DFT results

yttrium iron aluminum germanide (Y₂FeAl₄Ge₂) in I4/mmm; r2SCAN; electrons per atom (filled shells, Y 4d): 2.3; band centre from the Fermi level (filled shells, Y 4d): -2.46 eV; electrons per atom (filled shells, Fe 3d): 7.2; band centre from the Fermi level (filled shells, Fe 3d): -1.71 eV; electrons per atom (filled shells, Al 3p): 2.1; band centre from the Fermi level (filled shells, Al 3p): -3.69 eV
LaPr₂SmO₄Se₃ in Amm2; r2SCAN; distance to the next valence band: 0.10 eV